1. Li<sub>6</sub>HoB<sub>3</sub>O<sub>9</sub> [#14], Mg<sub>Ho</sub>: r2SCAN with HSE06 band edges (remark: further charges may be stable; 4f levels left out) transition level above valence band (0/-1) 1.85 eV, transition level below conduction band (0/-1) 4.74 eV
2. alpha-Ti<sub>4</sub>Bi<sub>2</sub>O<sub>11</sub>, V<sub>O</sub>, on the 8f position with (x, y, z) = (0.18, 0.26, 0.72): hybrid DFT (HSE06) (remark: further charges may be stable) transition level above valence band (+2/0) 2.76 eV, transition level below conduction band (+2/0) 0.84 eV
3. LiAsF<sub>6</sub> [#148], As<sub>Li</sub>: r2SCAN with HSE06 band edges (remark: further charges may be stable) transition level above valence band (+2/0) 4.69 eV, transition level below conduction band (+2/0) 3.68 eV, transition level above valence band (0/-1) 6.06 eV, transition level below conduction band (0/-1) 2.32 eV, transition level above valence band (-1/-2) 6.32 eV, transition level below conduction band (-1/-2) 2.05 eV
4. GaAl3P4 [P-43m], Si on Ga's site: hybrid DFT (HSE06) transition level above valence band (+1/0) 2.15 eV, transition level below conduction band (+1/0) 0.16 eV
5. OsSbSe [#14], I<sub>Se</sub>: r2SCAN with HSE06 band edges transition level above valence band (+1/0) 1.25 eV, transition level below conduction band (+1/0) 0.54 eV, transition level above valence band (0/-1) 1.31 eV, transition level below conduction band (0/-1) 0.48 eV
6. NbAg<sub>3</sub>Se<sub>2</sub>S<sub>2</sub> [#35], W<sub>Nb</sub>: r2SCAN+rVV10 with HSE06 band edges transition level above valence band (+1/0) 1.09 eV, transition level below conduction band (+1/0) 1.19 eV, transition level above valence band (0/-1) 2.02 eV, transition level below conduction band (0/-1) 0.26 eV
7. wurtzite ZnO [P63mc], Ag on Zn's site next to a vacancy of O: hybrid DFT (HSE06) transition level above valence band (+2/+1) 0.24 eV, transition level below conduction band (+2/+1) 2.29 eV, transition level above valence band (+1/-1) 1.64 eV, transition level below conduction band (+1/-1) 0.89 eV
8. ordered Mg<sub>0.5</sub>Zn<sub>0.5</sub>Se [#156], V<sub>Se</sub>, crystallographic site 1a located at 0, 0, 0.62: hybrid DFT (HSE06) transition level above valence band (+2/0) 1.91 eV, transition level below conduction band (+2/0) 0.86 eV
9. NaS<sub>2</sub> [#122], H<sub>i</sub>: hybrid DFT (HSE06) transition level above valence band (+1/0) 1.21 eV, transition level below conduction band (+1/0) 1.89 eV, transition level above valence band (0/-1) 1.31 eV, transition level below conduction band (0/-1) 1.78 eV
10. VTa<sub>9</sub>O<sub>25</sub> [#82], v<sub>V</sub>: r2SCAN with HSE06 band edges (remark: further charges may be stable) transition level above valence band (+3/+2) 1.36 eV, transition level below conduction band (+3/+2) 2.68 eV, transition level above valence band (+2/-1) 2.10 eV, transition level below conduction band (+2/-1) 1.95 eV, transition level above valence band (-1/-5) 2.41 eV, transition level below conduction band (-1/-5) 1.64 eV
11. chalcopyrite AlAgS<sub>2</sub>, V<sub>S</sub>: hybrid DFT (HSE06) transition level above valence band (+2/0) 1.06 eV, transition level below conduction band (+2/0) 2.09 eV, transition level above valence band (0/-1) 2.65 eV, transition level below conduction band (0/-1) 0.51 eV
12. ordered Mg<sub>0.25</sub>Hg<sub>0.25</sub>Zn<sub>0.5</sub>Se [#121], F<sub>Se</sub>: hybrid DFT (HSE06) transition level above valence band (+1/-1) 1.63 eV, transition level below conduction band (+1/-1) 0.34 eV
13. CdSiP<sub>2</sub> [#122], O<sub>P</sub>: r2SCAN with HSE06 band edges (remark: further charges may be stable) transition level above valence band (+1/-1) 1.64 eV, transition level below conduction band (+1/-1) 0.37 eV
14. YScSe3 [C2/m], Sc vacancy, site 2d at 0 0.5 0.5: hybrid DFT (HSE06) (remark: further charges may be stable) transition level above valence band (+1/-3) 0.36 eV, transition level below conduction band (+1/-3) 1.08 eV
15. BiO<sub>4</sub>N [#54], V<sub>O</sub>, Wyck. 4d, x/a = 0.25, y/b = 0, z/c = 0.01: hybrid DFT (HSE06) (remark: further charges may be stable) transition level above valence band (+2/0) 2.65 eV, transition level below conduction band (+2/0) 1.44 eV
16. Ta<sub>3</sub>NaO<sub>8</sub> [#72], Ti<sub>Ta</sub>, crystallographic position 8j, x/a = 0.24, y/b = 0.26, z/c = 0: r2SCAN with HSE06 band edges transition level above valence band (+1/-1) 1.10 eV, transition level below conduction band (+1/-1) 3.13 eV
17. zinc-blende InP, nearest-neighbor C<sub>P</sub>–Zn<sub>In</sub> pair: DFT (r2SCAN) (remark: C_P–Zn_In(+2) can rearrange into a lower defect; the host may rearrange around C_P–Zn_In(+2)) transition level above valence band (+2/-1) -0.16 eV
18. IrBiS [#198], P<sub>S</sub>: r2SCAN with HSE06 band edges transition level above valence band (0/-1) 0.01 eV, transition level below conduction band (0/-1) 1.39 eV
19. 2H-AlN, nearest-neighbor B<sub>Al</sub>–B<sub>Al</sub> pair: hybrid DFT (HSE06) (remark: some electrons of B_Al–B_Al(-2) may be the host's own) transition level above valence band (0/-2) 5.13 eV, transition level below conduction band (0/-2) 0.47 eV
20. ordered AgIn<sub>0.5</sub>Ga<sub>0.5</sub>S<sub>2</sub> [#82], V<sub>S</sub>: r2SCAN with HSE06 band edges transition level above valence band (+2/0) 0.67 eV, transition level below conduction band (+2/0) 1.16 eV, transition level above valence band (0/-1) 1.58 eV, transition level below conduction band (0/-1) 0.25 eV
21. zinc-blende Ge<sub>0.5</sub>Si<sub>0.5</sub> [#216], Cu<sub>Ge</sub>: r2SCAN with HSE06 band edges (remark: further charges may be stable) transition level above valence band (0/-1) 0.03 eV, transition level below conduction band (0/-1) 1.07 eV, transition level above valence band (-1/-2) 0.83 eV, transition level below conduction band (-1/-2) 0.27 eV
22. A-type La<sub>2</sub>O<sub>3</sub>, nearest-neighbor V<sub>La</sub>–V<sub>O</sub> pair: PBE0 (remark: v_La–v_O(-5) may not be converged) transition level above valence band (-3/-5) 5.68 eV
23. PbNaB<sub>5</sub>O<sub>9</sub> [#14], V<sub>Pb</sub>: r2SCAN with HSE06 band edges transition level above valence band (-1/-2) 2.86 eV, transition level below conduction band (-1/-2) 3.09 eV
24. TiO<sub>2</sub>-II, Ga<sub>Ti</sub>: r2SCAN with HSE06 band edges transition level above valence band (0/-1) 0.61 eV, transition level below conduction band (0/-1) 3.59 eV